{"compound": "LiCuO2", "space_group": "R-3m", "method": "r2SCAN+rVV10", "computed least direct gap [eV]": 1.25}
{"compound": "cubic BaF2", "space_group": "Fm-3m, cubic", "method": "HSE06", "computed least direct gap [eV]": 8.87, "measured": "smallest direct gap 11.0 eV (fluorite, single crystal, Γ15-Γ1 interband transition, above exciton peak, reflection spectra)"}
{"compound": "KScO2", "space_group": "R-3m", "method": "r²SCAN", "computed least direct gap [eV]": 4.66}
{"compound": "triclinic PtScF6", "space_group": "P-1, triclinic", "method": "HSE06", "computed least direct gap [eV]": 3.05}
{"compound": "YF3", "space_group": "Cmcm", "method": "HSE06", "computed least direct gap [eV]": 9.96, "density [g/cm³]": 5.02, "energy above competing phases [meV/atom]": 29, "measured": "YF3 (Pnma): density 5.069 g/cm³"}
{"compound": "I-Cu2WSe4", "method": "HSE06", "computed least direct gap [eV]": 2.17}
{"compound": "rhombohedral Lu3IrO6", "space_group": "R-3, rhombohedral", "method": "HSE06", "computed least direct gap [eV]": 3.97}
{"compound": "TlAlF4", "space_group": "C2/c", "method": "r²SCAN", "computed least direct gap [eV]": 4.96}
{"compound": "tetragonal TlCu(CN)2", "space_group": "P4/mmm, tetragonal", "method": "HSE06", "computed least direct gap [eV]": 3.36, "density [g/cm³]": 4.01}
{"compound": "cubic Hg3Re2O8S2", "space_group": "I213, cubic", "method": "HSE06", "computed least direct gap [eV]": 4.45, "computed band gap with spin-orbit coupling [eV]": 4.38, "density [g/cm³]": 6.01, "energy above competing phases [meV/atom]": 46}
{"compound": "cubic Cs2CaSnCl6", "space_group": "Fm-3m, cubic", "method": "HSE06", "computed least direct gap [eV]": 4.46}
{"compound": "CaAgSb", "space_group": "Pnma", "method": "HSE06", "computed least direct gap [eV]": 0.81}